Si(100)-p(2×2) buckled-dimer surface, adsorbate-free, reaction AlMe2Cl → AlMeCl* + Me* (dissociative adsorption), 1.18 nm² cell | r2SCAN+rVV10 | d_Al–Si (newly formed bond, final state): 2.42 angstrom | d_C–Si (newly formed bond, final state): 1.89 angstrom